First-principles data

Compound & Symmetry & System & Functional & Remark & ¹⁷⁷Hf principal hyperfine coupling constant (smallest in magnitude) [MHz] & Hafnium-177 hyperfine interaction tensor eigenvalue with the middle absolute value [MHz] & Largest-magnitude principal value of the ¹⁷⁷Hf hyperfine tensor [MHz] \\
\hline
o-hafnium oxide & #29 & N_O-N_O complex, charge -1, spin 1/2, on the O site with 3 Hf at a mean 2.10 Å and the O site with 4 Hf at a mean 2.18 Å, about C1 symmetry, nucleus: Hf with 6 O at 2.02 to 2.24 Å and 1 N at 2.17 Å, 2.17 Å from the atom with the most spin & HSE06 & this charge is never the stable one; the electron may be partly the host's own; the isotropic part lacks core polarization & -17.6 & -18.8 & -20.2 \\
AlN (aluminum nitride) & - & S_N-Hf_Al complex, charge 0, spin 1, about C3v symmetry, nucleus: Hf with 4 N at 2.10 to 2.45 Å and 1 S at 2.40 Å, part of the defect and with the most spin & HSE06 & hardly checked against measurements for such a metal; the orbital term is left out, and may be large; the isotropic part lacks core polarization & -32.5 & -45.6 & -45.6 \\
HfZrO4 & Pc & W on Hf's site next to a vacancy of Hf, polar orthorhombic phase, Hf and Zr in alternate (001) planes, charge -1, spin 1/2, about C1 symmetry, nucleus: Hf with 7 O at 2.02 to 2.26 Å, 2.12 Å from the atom with the most spin & HSE06 & this charge is never the stable one; the isotropic part lacks core polarization & -19.7 & -21.7 & -22.4 \\